{"compound": "clean (100)-oriented TiN surface", "system": "MoF6 adsorbed on a full inhibitor layer of bis(dimethylamino)dimethylsilane (bound by SiMe2(NMe2)2 → SiC4H12N* + C2H6N*; 1.1 per nm²), cell footprint 1.78 nm²", "method": "r²SCAN+rVV10", "remark": "its electronic state is in doubt", "closest F···Ti contact, F of the molecule to Ti of the surface [angstrom]": 2.00, "z(Mo, precursor) − z(top heavy atom, undisturbed layer) [angstrom]": -0.5, "Bader charge of the adsorbate [e]": -1.78}